DFT results

Q: What does hybrid DFT (HSE06) give for the (001) surface of AgPbAsS3 [P21/c] (10.8 Å film)?
A: The calculated E_g^dir is 2.490 eV.

Q: What does HSE12 give for VMn2As [Fm-3m] (remark: doubtful)?
A: The calculated E_g^dir is 1.107 eV.

Task: estimate the sX-LDA result for Li₂O [P4₂/mnm].
Answer: calculated E_g^dir 4.885 eV

Task: estimate the DFT (r2SCAN) result for the (100) face of Sr₂RaF₆ [I4/mmm] (8.4 Å slab).
Answer: calculated E_g^dir 6.161 eV